DFT results

We ran a learned potential, harmonic, on a structure that the potential relaxed and DFT didn't on SF7B [P23] and found that its lowest optical phonon at Γ (negative if imaginary) by a learned potential is 22 cm⁻¹, its highest phonon at Γ without the LO shift by a learned potential is 1222 cm⁻¹, its lowest phonon among the waves that double the cell (negative if imaginary) by a learned potential is -4 cm⁻¹ and its top of the phonon spectrum by a learned potential is 1240 cm⁻¹.
We ran r2SCAN on the (111) surface of LuBi3O6 [P2/c] (remark: may be polar) and found that its surface energy is 0.69 J/m².
When spinel-type MoLi2O4 is calculated with PBEsol, the formation energy is -2.18 eV per atom. Experiment gives MoLi2O4 (hexagonal, R-3) a formation enthalpy of -1521 kJ/mol.
When PtPd3K2Se6 [P-3m1] is calculated with r2SCAN+rVV10, the formation energy is -0.70 eV per atom.